Simulation summary

We ran r2SCAN on HSE06 geometries on C on O's site next to La on Hf's site in monoclinic HfO2 (space group P21/c) (charge 0, spin 1/2, on the O site with 4 Hf at a mean 2.20 Å, about C1 symmetry, nucleus: C with 1 O at 1.40 Å, 3 Hf at 2.13 to 2.49 Å and 1 La at 2.56 Å, part of the defect and with the most spin) (remark: in a test radical the isotropic part was over 25% off the all-electron value) and found that its isotropic ¹³C hyperfine coupling constant is 88.4 MHz and its dipolar ¹³C hyperfine coupling constant T (A∥ = a_iso + 2T) is 57.6 MHz.
When a C atom (bonded to 3 H and N; one of 2 alike) of intact adsorbed HNMe2 on amorphous SiO2 surface at a coverage of 4.1 F atoms per nm² (at a coverage of 0.69/nm²) is calculated with HSE06 ΔSCF on r2SCAN+rVV10 geometries (remark: not checked against measurements; one small patch, and a learned potential made the glass; the surface is metastable, as it has a lower form), the core-level shift of C 1s, referenced to C bonded to 3 H and N in isolated gas-phase HNMe2 is 0.96 eV.
When the band of the rock of NH2 bonded to Si (2 modes per cell) at the reacting site after the step N-H* + SiMe3(NMe2) → N-SiMe3* + HNMe2 on Si(100)-(2×1) surface made up of H–Si–Si–NH2 dimers with all NH2 groups on one side of the row (in-plane cell area of 1.2 nm²) is calculated with GGA-PBEsol (remark: the product may have lower forms), the intensity-weighted band center in the harmonic approximation is 845 cm^-1.
When an O atom (bonded to 3 In and 1 Ga; 2.97 Å from the defect) at interstitial H (charge -1; as a hydroxyl; nearest metals Ga at 2.3 Å, Ga at 2.5 Å, Ga at 2.5 Å, Ga at 2.6 Å and In at 3.0 Å) in amorphous oxide of In and Ga in the atomic ratio 1:2 is calculated with HSE06 on r2SCAN geometries (remark: such values missed their lab check; a learned potential made the glass; metals trap two of the electrons, and in HSE06 such forms are almost never as stable as charge +1; includes a lasting rearrangement of the glass), the ¹⁷O NMR quadrupolar coupling parameter C_Q is 2.67 MHz.
When substitutional Ni on the Mo site with an adjacent H adatom in freestanding single-layer 2H-MoS2 is calculated with r2SCAN+rVV10 (remark: a lower bound, as the guest's own compounds aren't counted; not checked against measurements), the formation energy when neutral (Mo-rich, with Ni from fcc Ni and H from H2 gas) is 4.02 eV and the formation energy when neutral (S-rich, with Ni from fcc Ni and H from H2 gas) is 1.25 eV.
When CCHCHCC adsorbed on the Ir (100) facet is calculated with r2SCAN+rVV10//rev-vdW-DF2 (remark: the same calculation in rev-vdW-DF2 missed its lab check), the formation energy (reference species: CH4(g), H2(g)) is 5.33 eV.
We ran r2SCAN ΔSCF on r2SCAN+rVV10 geometries on a C atom (in C8H19N2Ta; bonded to 3 H and C; one of 5 alike) of the adsorbed product of the step O-H* + O-Ta(NtBu)(NEt2)2* → (O)2Ta(NtBu)(NEt2)* + HNEt2 (earlier: Ta(NtBu)(NEt2)3 binds at O-H and loses NEt2 as HNEt2) on amorphous InGaZnO4 with 6.9 OH per nm² (coverage 0.86 per nm²) (remark: not checked against measurements; one small patch, and a learned potential made the glass; the surface is metastable, as it has a lower form; the product may have lower forms) and found that its core-level C 1s binding-energy shift (relative to C bonded to 3 H and C in gaseous Ta(NtBu)(NEt2)3, C-C 1.53 Å) is -0.81 eV, its initial-state part of the C 1s shift (relative to C bonded to 3 H and C in gaseous Ta(NtBu)(NEt2)3, C-C 1.53 Å) is -0.09 eV and its final-state (screening) part of the C 1s shift (relative to C bonded to 3 H and C in gaseous Ta(NtBu)(NEt2)3, C-C 1.53 Å) is -0.72 eV.
When the V_P-S_P associate in InP (in the most stable geometry along its diffusion pathway) is calculated with HSE (remark: the pair may not be bound; the same calculation in r2SCAN missed its lab check), the lowest principal value of the elastic dipole tensor for q = +2, EF = E_VBM (positive = expansive) is -6.3 eV, the middle principal elastic dipole moment at charge +2, Fermi level at VBM (sign convention: positive expands the crystal) is 0.4 eV and the maximum eigenvalue of the elastic dipole tensor Pij for q = +2 and EF = E_VBM (positive = expansive) is 2.6 eV.
We ran HSE on an O vacancy with added S near the interface of amorphous Al2O3 on amorphous InGa3Zn2O8 (0.3 Å into the amorphous InGa3Zn2O8 from interface 1) (remark: one site in one model; a metastable level; the passivant doesn't stay bonded at the defect; includes a wider rearrangement of the stack; an unsure charge correction; its depth differs with its charge; this method missed its lab check) and found that its E(+5/+4) − EV, with EV of amorphous InGa3Zn2O8 is 1.23 eV.
When O_i near the a-SiO2/a-InGaZnO4 interface (host a-InGaZnO4, depth from interface 1: 3.7 Å, bonded neighbors: 1 O at q = +2, 2 Ga and 1 In at q = -2, Fermi level: VBM of a-InGaZnO4, reservoir: O2 molecules) is calculated with HISS (remark: one site in one model; the defect moves or rebonds away from this site; not checked against measurements), the E_form(q = 0) is 1.06 eV.
When the gas-phase dissociative ionization e⁻ + Si(NMe2)(OMe)2 → Si(OMe)2 + NMe2⁺ (rearranged) + 2 e⁻ is calculated with r2SCAN-D4//ωB97X-D3(BJ) (remark: not checked against measurements), the thermodynamic energy threshold E_thr at 0 K is 7.99 eV.
We ran r2SCAN+rVV10//rev-vdW-DF2 on H2O adsorbed on Mo(110) precovered with 2.3 acac per nm² (1.75 nm² cell, acac: acetylacetonate) (remark: the same calculation in rev-vdW-DF2 missed its lab check on clean surfaces; the layer has a lower arrangement that the search missed) and found that its surface binding energy of the adsorbate, Eb (negative if bound) is -0.97 eV.
We ran DD-PBE0 on HSE06 geometries on the H_i-Li_Ga associate in monoclinic Ga2O3 (charge +1, spin 1, on the Ga site with 4 O at a mean 1.84 Å, about Cs symmetry, nucleus: Li with 4 O at 1.84 to 1.96 Å and 1 H at 2.11 Å, part of the defect, 1.88 Å from the atom with the most spin) and found that its isotropic HFCC of ⁷Li is -3.65 MHz, its anisotropic ⁷Li hyperfine constant b (A∥ = a + 2b) is 1.56 MHz, its CQ(⁷Li) is 0.18 MHz and its Voronoi atomic spin population ρ is -0.006 electrons.
We ran rev-vdW-DF2 on an ordered monolayer of the amine C6H7N (R-NH2 → RNH2*, R = phenyl) on bare monoclinic ZrO2(001) (remark: this kind of calculation missed its lab check; at one density or more, includes a rearrangement of the surface) and found that its preferred areal density based on per-molecule energy (2.48 versus 3.73) is 2.48 molecules/nm².
We ran r2SCAN+rVV10 on the band of the Si-H stretch of SiH bonded to three Ru (one mode per cell) at the reacting site after the step SiH3* → SiH2* + H* (earlier: SiH4 dissociates at its bond to H) on bare Ru(0001) (1.0 nm² cell) (remark: not checked against measurements; other bonds also changed, which the equation doesn't show; the product may have lower forms) and found that its IIR per cell (E ⊥ surface) is 40 km/mol.
When the decomposition of adsorbed SiHBr2 to adsorbed SiHBr and adsorbed Br on silicon-terminated HfSi(210) (indexed with b < c < a) is calculated with rev-vdW-DF2 (remark: this method missed its lab check), the activation barrier relative to the adsorbed reactant is 0.07 eV.
We ran B3LYP-D4/C-PCM with no outer waters on [Co(NO3)2(H2O)4]⁺(aq) (octahedral, singlet, ligand bound by 2 O; ligand, in any protonation state: nitrate) and found that its O–H bond length for the most positively charged H is 0.975 Å, its vibrational zero-point energy is 362.7 kJ mol⁻¹ and its co-ordination number of the cobalt centre is 6.
When the band of the Mo-Cl stretch of Cl bonded to Mo (one mode per cell) at the reacting site after the step MoO2Cl2 → MoO2Cl* + Cl* on pristine Ni(111) (in-plane cell area of 0.8 nm²) is calculated with GGA-PBEsol (remark: not checked against measurements; the product may have lower forms), the IIR per cell (E ⊥ surface) is 29 km/mol.
When Sb_Ni in Ni2Si (space group Pnma, no. 62) (lowest-energy inequivalent site, rich limits bounded by the elemental phases or spontaneous vacancy formation, competing compounds not considered) is calculated with r²SCAN (remark: not checked against measurements), the defect formation energy of dissolved Sb, Ni-rich chemical potentials, bulk Sb reference is 4.44 eV and the defect formation energy of dissolved Sb, Si-rich chemical potentials, bulk Sb reference is 3.65 eV.
When interstitial H in amorphous In2O3 (in cells of 150 atoms) (charge state -1, H forms a hydroxyl on an O with two In neighbours (2.09, 2.16 Å), nearest other O 2.25 Å from H) is calculated with r²SCAN (remark: a learned potential made the glass; this method's wavenumbers just missed their lab check), the harmonic O–H bond-stretching wavenumber is 3701 cm^-1, the R_O-H is 0.968 Å and the H Bader charge is 0.58 e.
We ran HSE on substitutional W on the Mo site with an adjacent H adatom in freestanding single-layer 2H-MoTe2 (remark: the same atoms are lower as another defect; such sites, shapes and spins missed their lab check) and found that its N_↑ − N_↓ (q = +1) is 0.0 μ_B, its nearest-neighbor distance of the W atom (to Te) in the +1 charge state is 2.70 Å, its Bader net charge on tungsten in charge state +1 is 0.72 e, its nearest-neighbor distance of the H atom (to Mo) in the +1 charge state is 1.73 Å, its vertical height of H above the outermost atomic layer of the monolayer, charge state +1 is 0.02 Å and its Bader net charge on hydrogen in charge state +1 is -0.21 e.
We ran PBEsol (partly with r2SCAN force constants) + T-matrix and Boltzmann transport on interstitial Ni in alpha-Al2O3 (space group R-3c) (neutral, 1e20 defects/cm³, 300 K, relaxation-time approximation) (remark: the same calculation in r2SCAN missed its lab check) and found that its frequency below which phonons carry 50% of the heat is 5.0 THz and its phonon MFP Λ at κ_cum/κL = 50% is 30 nm.
When the reaction Si-O + HCl → Si-Cl + H-O of one molecule with one Si-O bond in a-MgSiO3 (product, typical Si–O bond of 1.73 Å, attacked Si: 4 O, leaving O: 2 Si, 1 Mg at 120°, 132° to the bond) is calculated with r2SCAN+rVV10 (remark: a learned potential made the glass; other bonds change too; the molecule falls apart with no barrier), the partial charge of the attacked silicon from Bader analysis is 3.15 e, the Bader charge on the leaving O atom is -1.52 e, the Bader charge of the molecule-derived Cl is -0.82 e and the Bader charge on the transferred H atom is 0.68 e.
We ran r²SCAN on an O atom (neighbours Ga at 1.80 Å (which has 4 O), In at 2.04 Å (5 O), In at 2.32 Å (6 O); 3.34 Å from the defect) at an O vacancy holding one H (charge -1; as H on metal; the missing O was bonded to 2 In and 2 Zn; nearest metals Zn at 1.7 Å, In at 2.2 Å, Zn at 2.3 Å, In at 2.6 Å and Zn at 3.7 Å) in amorphous In-Ga-Zn oxide (In:Ga:Zn = 3:1:1) (remark: such values missed their lab check; a learned potential made the glass; it may ionize in a larger cell; metals trap two of the electrons, and in HSE06 such forms are almost never as stable as charge +1) and found that its ¹⁷O NMR quadrupolar coupling parameter C_Q is -4.42 MHz and its quadrupole asymmetry parameter η is 0.73.